{"compound": "CsAgHfTe3", "space_group": "Cmcm", "method": "r²SCAN+rVV10", "bulk modulus B0 [GPa]": 29}